Calculations on CrCoGe (P63/mmc) with TM yield a density of states within about 0.4 eV of the Fermi energy of 0.759 states/eV per atom, a spin polarisation of the electronic states near the Fermi level of 1.83 % and a largest atomic spin magnetic moment of 2.451 Bohr magnetons.